Q: What does r²SCAN give for monoclinic LaBiIrO6 in P2_1?
A: The formation enthalpy is -1.75 eV atom⁻¹.